First-principles data

## SiPh(OMe)3 adsorbed on α-cristobalite SiO2(101) with 2.4 OSiMe3 and 2.4 OH per nm², coverage 0.61 per nm², intact
HSE06-D3//r²SCAN+rVV10 results
remark: not checked against measurements; one of several forms of this termination
adsorption energy (negative if bound): -0.87 eV